* TiSi2O6 in non-crystalline form, one CO2 molecule, at one cell's bottleneck, in a ring of 3 Ti, 3 Si and 6 O atoms, centred 2.28 Å from the nearest atom of the undisturbed glass, closest contact O to O 2.58 Å, at the transition state: r2SCAN+rVV10 (remark: a learned potential made the glass; for the intact gas, which may also react with the glass) harmonic wavenumber of the guest with the glass held still (highest mode) 2410 cm-1, harmonic wavenumber of the guest with the glass held still (2nd highest mode) 1350 cm-1, harmonic wavenumber of the guest with the glass held still (3rd highest mode) 620 cm-1, harmonic wavenumber of the guest with the glass held still (4th highest mode) 600 cm-1, harmonic wavenumber of the guest with the glass held still (5th highest mode) 290 cm-1, harmonic wavenumber of the guest with the glass held still (6th highest mode) 240 cm-1